DFT results

According to DFT-r2SCAN, Zr₄N₃O (space group Cmmm, #65) has a D(E) averaged from about 0.2 eV below to about 0.2 eV above E_F of 0.350 states/eV per atom.